Simulation summary

Crystal, Symmetry, System, Theory, Remark, Result
Ag2GaBSe4, "I-4, no. 82", "Vac_B, in the growth regime where the defect forms most readily", r2SCAN with HSE06 band edges, further charges may be stable, defect formation energy at the valence band maximum (q = +1) 2.06 eV; defect formation energy at the valence band maximum (q = 0) 2.35 eV; defect formation energy at the valence band maximum (q = -3) 4.40 eV
Nb2S9, P-1, "(01-1) surface, ending in 3 S over S, from the bulk band edges", HSE, -, CBM depth below vacuum 3.52 eV
bixbyite yttrium(III) oxide, -, "vacancy-mediated N diffusion on the O sublattice, -1 charge state", r²SCAN, At the highest saddle the closed shell isn't the lowest electronic state, three-dimensional migration energy 2.53 eV; highest transition state energy for dopant hopping 2.51 eV
LiCa7Ge3H3, Pnma, "Ca on Li's site, in the growth that favours it most", r2SCAN with HSE06 band edges, -, E_form (EF at midgap) 0.43 eV